Calculated properties

We ran HSE on NbCo₂Sn [Fm3̄m, #225] (remark: doubtful: it includes the strain energy of another functional's geometry) and found that its E_form is -0.3 eV per atom.